Q: What does vdW-DF2 give for GaZnBa (010) in Pnma (7.3 Å thick film) (remark: doubtful: it includes the strain energy of another functional's geometry)?
A: The surface formation energy is 0.4 J/m^2.

Q: What does GGA-PBEsol give for the (001) surface of SrAgVTe3 in P21/m (9.4 Å film)?
A: The surface formation energy is 0.4 J/m^2.

Q: What does HSE12s give for La2Mg (001) in Cmcm (5.7 Å thick film) (remark: doubtful: it includes the strain energy of another functional's geometry)?
A: The surface formation energy is 0.7 J/m^2.

Task: estimate the optB86b-vdW result for Bi4Ni (100) in P4/nbm (9.7 Å thick film) (remark: doubtful: it includes the strain energy of another functional's geometry).
Answer: surface formation energy 0.6 J/m^2